Simulation summary

We ran r2SCAN on monoclinic AgLa₂Nb (space group P2/c) (remark: the magnetic order is undecided) and found that its net magnetic moment is 0.29 μB/atom. We ran HSE06 on orthorhombic Ba₅O₁₁Re₃ (space group Immm) and found that its net magnetic moment is 0.00 μB/atom. When tetragonal Mn₃P₂ (space group P4₂/nmc) is calculated with r2SCAN+rVV10, the net magnetic moment is 0.00 μB/atom. We ran revTPSS on orthorhombic Mg₂PtY (space group Cmcm) and found that its net magnetic moment is 0.00 μB/atom. We ran r2SCAN on hexagonal B₂Pd₃ (space group P6₃/mmc) and found that its net magnetic moment is 0.00 μB/atom. When CuAg2P (space group P1) is calculated with r2SCAN+rVV10, the net magnetic moment is 0.00 μB/atom. We ran r2SCAN on rhombohedral AlGe (space group R3̄m) and found that its net magnetic moment is 0.00 μB/atom. When AgNi3Fe2O4(BO3)2 (space group P21/c) is calculated with r2SCAN+U, the net magnetic moment is 0.39 μB/atom. We ran r2SCAN+rVV10 on BiIn3Te6 (space group P3m1) and found that its net magnetic moment is 0.00 μB/atom. When orthorhombic HoNiPb₅ (space group Pmma) is calculated with r2SCAN (remark: 4f moments left out), the net magnetic moment is 0.00 μB/atom. We ran r2SCAN on monoclinic Mn₃NiSi₄ (space group P2₁) and found that its net magnetic moment is 0.00 μB/atom. We ran r2SCAN+rVV10 on monoclinic Bi₃S₂Se₂ (space group C2/m) and found that its net magnetic moment is 0.00 μB/atom. We ran r2SCAN on triclinic Ba₅TbTe₃ (space group P1̄) (remark: 4f moments left out) and found that its net magnetic moment is 0.02 μB/atom. We ran r2SCAN on monoclinic Hf₅MoN₆ (space group C2/m) and found that its net magnetic moment is 0.00 μB/atom. When monoclinic ISV (space group P2₁/m) is calculated with r2SCAN+rVV10 (remark: the magnetic order is undecided), the net magnetic moment is 0.67 μB/atom. When monoclinic Si₂Y₅ (space group C2/c) is calculated with r2SCAN, the net magnetic moment is 0.00 μB/atom. When tetragonal Fe₃N₄Ti (space group I4̄2m) is calculated with PBEsol, the net magnetic moment is 0.00 μB/atom. When triclinic K₃N₅Si₃ (space group P1̄) is calculated with HSE06, the net magnetic moment is 0.00 μB/atom. We ran r2SCAN+rVV10 on triclinic B₄Be₄H₈O₂₀Y₄ (space group P1) and found that its net magnetic moment is 0.00 μB/atom. When rhombohedral Hg₂Na₂Te₃ (space group R3̄m) is calculated with optB86b-vdW, the net magnetic moment is 0.00 μB/atom. We ran r2SCAN+rVV10 on trigonal AlO₆SnTa (space group P312) and found that its net magnetic moment is 0.00 μB/atom. When orthorhombic AlFO₂Sr (space group Pnma) is calculated with r2SCAN, the net magnetic moment is 0.00 μB/atom. When Mg2CrBi (space group P4mm) is calculated with r2SCAN+rVV10, the net magnetic moment is 0.01 μB/atom. We ran r2SCAN+rVV10 on monoclinic O₄SnTe (space group P2₁/c) and found that its net magnetic moment is 0.00 μB/atom. When monoclinic MnO₆SnZn₂ (space group C2) is calculated with r2SCAN+U+rVV10 (remark: the magnetic order is undecided), the net magnetic moment is 0.07 μB/atom. We ran r2SCAN on Na4MoO4 (space group Cmcm) and found that its net magnetic moment is 0.00 μB/atom. When rhombohedral PdSe₄V (space group R3̄m) is calculated with r2SCAN (remark: the magnetic order is undecided), the net magnetic moment is 0.19 μB/atom. We ran r2SCAN+U on orthorhombic CoF₇NiSc (space group Pna2₁) and found that its net magnetic moment is 0.00 μB/atom. When tetragonal CaMg₂Se₃ (space group I4/mmm) is calculated with r2SCAN+rVV10, the net magnetic moment is 0.00 μB/atom. When monoclinic CuGeNi₃Si₃ (space group Pm) is calculated with r2SCAN+rVV10, the net magnetic moment is 0.00 μB/atom. When pyrochlore Nb₂O₇Tl₂ is calculated with r2SCAN, the net magnetic moment is 0.00 μB/atom. We ran r2SCAN+rVV10 on triclinic Co₂Sb₄Zn₃ (space group P1̄) and found that its net magnetic moment is 0.00 μB/atom.